{"formula": "oxygen interstitial near the heterointerface of an amorphous HfO₂ film on amorphous In₂O₃", "case": "in a-HfO₂ 0.0 Å from interface 1, nearest neighbours 1 Hf + 2 O when q = +2, 2 Hf + 1 In when q = -2", "xc": "DFT (r2SCAN)", "remark": "one site in one model; shallow levels aren't counted", "equilibrium charge state for E_F = E_VBM of a-In₂O₃ [e]": 2, "stable defect charge for the Fermi level at the bottom of the conduction band of amorphous In₂O₃ [e]": -2}